{"compound": "GaAs (F-43m) at 6.25% Zr occupancy of the Ga site (1.4×10²¹ Zr atoms per cm³)", "system": "periodic neutral impurities, r2SCAN lattice of the undoped host, spin-orbit coupling neglected", "method": "LAK on r²SCAN geometries", "remark": "not checked against measurements", "mean energy of the second-lowest minority-spin Zr d level in the conduction band (above the valence band edge) [eV]": 4.38, "bottom of the second-lowest minority-spin Zr d level in the conduction band (above the valence band edge) [eV]": 4.05, "top of the second-lowest minority-spin Zr d level in the conduction band (above the valence band edge) [eV]": 4.74, "filling of the second-lowest minority-spin Zr d level in the conduction band [%]": 0.0, "share on Zr of the second-lowest minority-spin Zr d level in the conduction band [%]": 30}